Q: What does r²SCAN+U give for NiGe2O5 (space group P-1)?
A: The net magnetic moment μ is 0.00 μB/atom.

Task: estimate the r²SCAN result for ordered Ga0.5Al1.5O3 (space group Cm).
Answer: net magnetic moment μ 0.00 μB/atom

Q: What does r²SCAN give for YMo2Mn (space group I4/mmm) (remark: the magnetic order is undecided)?
A: The net magnetic moment μ is 0.78 μB/atom.

Q: What does r²SCAN give for TiNbFe2Ru2Sn2 (space group P-4m2)?
A: The net magnetic moment μ is 0.00 μB/atom.

Q: What does r²SCAN+rVV10 give for HfZrSnO6 (space group Pna21)?
A: The net magnetic moment μ is 0.00 μB/atom.

Q: What does r²SCAN+rVV10 give for GaP3N6 (space group P21)?
A: The net magnetic moment μ is 0.00 μB/atom.

Q: What does rev-vdW-DF2 give for NaAgNb4Br4F24 (space group P-1)?
A: The net magnetic moment μ is 0.00 μB/atom.

Task: estimate the r²SCAN+U result for CuZnV2O6 (space group P-1) (remark: the magnetic order is undecided).
Answer: net magnetic moment μ 0.00 μB/atom

Q: What does r²SCAN give for In2RuSbO8 (space group P2/c)?
A: The net magnetic moment μ is 0.00 μB/atom.

Q: What does r²SCAN+rVV10 give for Ge2S4F (space group C2)?
A: The net magnetic moment μ is 0.00 μB/atom.

Q: What does r²SCAN give for SrNbWO6 (space group P21/m)?
A: The net magnetic moment μ is 0.00 μB/atom.

Task: estimate the r²SCAN+rVV10 result for AgSnTe2 (space group Pmmn).
Answer: net magnetic moment μ 0.00 μB/atom

Q: What does r²SCAN give for NiSi9 (space group R-3m)?
A: The net magnetic moment μ is 0.00 μB/atom.

Q: What does r²SCAN give for Sc2Ta2N (space group I4122) (remark: the magnetic order is undecided)?
A: The net magnetic moment μ is 0.00 μB/atom.

Q: What does r²SCAN+rVV10 give for AlSnAsO4 (space group P1)?
A: The net magnetic moment μ is 0.00 μB/atom.

Q: What does HSE give for Zr3MoN5 (space group P-1)?
A: The net magnetic moment μ is 0.00 μB/atom.

Task: estimate the r²SCAN+rVV10 result for YAlAs2 (space group Pnma).
Answer: net magnetic moment μ 0.00 μB/atom

Task: estimate the r²SCAN result for SrGeIrO6 (space group P312) (remark: the magnetic order is undecided).
Answer: net magnetic moment μ 0.00 μB/atom

Task: estimate the r²SCAN+rVV10 result for LaBiPdS5 (space group Pc).
Answer: net magnetic moment μ 0.00 μB/atom

Q: What does r²SCAN give for Ti5NbNi4 (space group P4/m)?
A: The net magnetic moment μ is 0.00 μB/atom.

Q: What does r²SCAN give for Bi2O3 (space group Ama2)?
A: The net magnetic moment μ is 0.00 μB/atom.

Task: estimate the r²SCAN result for Tl4O(CO3) (space group P21/m).
Answer: net magnetic moment μ 0.00 μB/atom

Task: estimate the r²SCAN+rVV10 result for GeIrF8 (space group P-1).
Answer: net magnetic moment μ 0.00 μB/atom

Q: What does r²SCAN+rVV10 give for C4Sb (space group C2/m)?
A: The net magnetic moment μ is 0.00 μB/atom.